chemisorbed atomic O layer on the Ru(101̄0) surface, O coverage of 10.1 atoms/nm²
functional: r2SCAN+rVV10 on rescaled rev-vdW-DF2 geometries
remark: the same calculation in rev-vdW-DF2 missed its lab check on pure metals
mean E_ads per O from H₂O(g) with release of H₂(g), negative for exothermic adsorption: -0.19 eV